Simulation summary

compound & space group & case & method & remark & smallest-magnitude principal value of the ²⁹Si hyperfine tensor [MHz] & ²⁹Si hyperfine parameter A$_2$ (principal values ordered by magnitude) [MHz] & ²⁹Si HF tensor principal value A$_{ii}$ (largest in magnitude) [MHz] \\
\hline
diamond cubic Si & - & C$_{Si}$-Au$_{Si}$ complex, charge 0, spin 1/2, about Cs symmetry, nucleus: Si with 3 Si at 2.35 Å and 1 Au at 2.52 Å, with the most spin & HSE & the isotropic part lacks core polarization & -147 & -148 & -248 \\
4H-SiC & - & V$_{Si}$-As$_{Si}$ complex, 4H polytype, charge -2, spin 1/2, on the quasi-cubic site of Si and the quasi-cubic site of Si, about C1 symmetry, nucleus: Si with 4 C at 1.84 to 1.90 Å, 1.84 Å from the atom with the most spin & HSE & the isotropic part lacks core polarization & 29.5 & 31.3 & 33.6 \\
alpha-quartz SiO$_2$ & P3$_2$21 & H$_{i}$-Ga$_{Si}$ complex, charge +1, spin 1/2, about C1 symmetry, nucleus: Si with 4 O at 1.58 to 1.70 Å, 1.7 Å from the atom with the most spin & HSE & HSE06, which gave the structure, may spread the hole too far; the isotropic part lacks core polarization & 28.7 & 29.8 & 31.2 \\
β-Si$_3$N$_4$ & - & V$_{Si}$-V$_{N}$ complex, charge 0, spin 1/2, on the N site with 3 Si at a mean 1.73 Å, about Cs symmetry, nucleus: Si with 4 N at 1.71 to 1.75 Å, 1.71 Å from the atom with the most spin, mean of 2 alike & HSE & the isotropic part lacks core polarization & 26.2 & 30.5 & 31.2 \\